Simulation summary

## SSeZn2 (Pm, #6), neutral zinc monovacancy (VZn) (site 2 of 6), 24-atom cell, from the pure elements
DFT (r2SCAN) results
E_f: 4.11 eV

## N2S2Sr5 (C2/m, #12), (010) facet, 9.7 Å film
DFT (LDA) results
CBM depth below vacuum: 2.60 eV

## Al3Cu (R-3m, #166), (11-20) facet, 5.6 Å film
DFT (r2SCAN) results
average nearest-neighbor distance: 2.576 Å
height difference between the highest and lowest nuclei in the film: 4.194 Å
shortest interatomic contact: 2.428 Å

## I2O7Ti (Cmc2_1, #36), neutral iodine monovacancy (VI), 40-atom cell
DFT-PBEsol results
net magnetic moment of the simulation cell (spin only): 1 μ_B
maximum local spin moment: 0.299 μ_B

## NbS2 (R-3m), sheet, 1 layer
rev-vdW-DF2 results
D(E) averaged from about 0.2 eV below to about 0.2 eV above E_F: 0.637 states/eV per atom

## Ca4LaSr2 (P3m1, #156)
DFT-PBEsol results
remark: without LO-TO splitting
highest-frequency Γ mode without LO–TO splitting: 143 cm⁻¹

## Ir2Mn2Ni5 (C2/m, #12)
MACE-MPA-0 (machine-learned potential) results
compression modulus: 193 GPa

## P2PbSe6Sn2 (P-3, #147)
DFT-PBEsol results
θ_D from the mean sound velocity: 151.2 K

## P2YZr (R-3m, #166), (11-20) facet, 13.3 Å film
DFT-PBEsol results
surface energy per unit area: 1.67 J/m²

## CoNiPt2 (R-3m, #166), (11-20) facet, 5.3 Å film
DFT-PBEsol results
D(E) averaged from about 0.2 eV below to about 0.2 eV above E_F: 1.371 states/eV per atom
DOS spin polarization near E_F: -64.58 %
maximum local spin moment: 2.084 μ_B

## CaMg2MnSe4 (Fmmm, #69), neutral calcium monovacancy (VCa), 32-atom cell, from the pure elements
hybrid DFT (HSE06) results
remark: doubtful: it includes the strain energy of another functional's geometry
E_f: 5.62 eV

## AuN2SbTi4 (P-6m2, #187), neutral nitrogen monovacancy (VN), 32-atom cell
DFT (r2SCAN) results
average outward relaxation of the first-neighbor shell around the defect: 0.053 Å
maximum change in position of a host atom: 0.084 Å

## Cs4KH5 (R-3m), (11-20) surface, 4.3 Å film
DFT-PBEsol results
surface energy per unit area: 0.19 J/m²

## Hf2SSe7Zr2 (P3m1, #156), arsenic-for-selenium substitution (AsSe) (site 2 of 7), 1 in 28
rVV10 results
substitution energy: 1.97 eV

## TiAl3-type Pd3Ta, indium-for-palladium substitution (InPd) (site 1 of 2), 1 in 27
DFT-PBEsol results
substitution energy: 0.74 eV

## Hf3ZrCo2 (Pmc21), (110) surface, 11.4 Å film
hybrid DFT (HSE06) results
work function Φ: 3.39 eV

## SnTe5 (P2/m, #10)
optPBE-vdW results
D(E) averaged from about 0.2 eV below to about 0.2 eV above E_F: 0.456 states/eV per atom

## Cd2GaLiS4 (I-42m, #121)
DFT (r2SCAN) results
elastic modulus C33: 67.97 GPa
elastic modulus C44: 30.03 GPa
Poisson's ratio ν_H in the Hill approximation: 0.334
longitudinal sound velocity v_l (polycrystalline): 4.491 km s⁻¹
transverse acoustic velocity v_T in polycrystalline form: 2.240 km s⁻¹
θ_D from the mean sound velocity: 264.0 K

## Fe25Ir2 (I4/mmm, #139), middle pair
DFT-PBEsol results
minimum Ir–Ir separation: 3.444 Å

## AgF4Rh (P2_1/c, #14), neutral rhodium monovacancy (VRh), 24-atom cell, from the pure elements
r2SCAN+D3(BJ)-ATM results
E_f: 3.47 eV

## ScInLa2Se6 (Pm)
DFT (r2SCAN) results
mean atomic volume: 28.2 Å^3/atom

## Cd2S2Se3Zn3 (R3m, #160)
DFT (r2SCAN) results
direction-averaged hole mass m_h (harmonic mean): 0.408 m₀

## double perovskite GeLa2MgO6
DSH results
theoretical widest band gap in the vicinity of the Fermi level: 7.354 eV
theoretical HOMO-LUMO energy gap ΔE_HL: 7.354 eV

## Mg2AgInS4 (Fmm2)
DFT-PBEsol results
mean atomic volume: 23.1 Å^3/atom

## AsScY (P4/nmm, #129), (100) facet, 12.2 Å film
DFT (r2SCAN) results
D(E) averaged from about 0.2 eV below to about 0.2 eV above E_F: 0.968 states/eV per atom

## Hf3Te2 (I4/mmm, #139)
HISS results
theoretical band gap: 0.00 eV

## Zn4SSe3 (P-4m2), Al substituting for Zn (next to 4 Se), 1 in 16
DFT (r2SCAN) results
theoretical widest band gap in the vicinity of the Fermi level: 1.942 eV
theoretical HOMO-LUMO energy gap ΔE_HL: 0.000 eV

## AlB2-type YB2 (P6/mmm), Rh substituting for Y, 1 in 8
DFT-PBEsol results
substitution energy: 1.27 eV

## PtIn4 (P4/nbm), (101) surface, 4.3 Å film
DFT (r2SCAN) results
remark: doubtful
D(E) averaged from about 0.2 eV below to about 0.2 eV above E_F: 0.460 states/eV per atom

## AsKO6Se (P312, #149)
hybrid DFT (HSE06) results
mean atomic volume: 13.6 Å^3/atom

## AlInS3 (Cmc2_1, #36), 2D sheet, 1 layer
HISS results
theoretical E_g^dir: 3.820 eV

## Ta2VSi2 (P4/mbm)
PET-OMat-S (machine-learned potential) results
formation energy from the elements: -0.54 eV atom⁻¹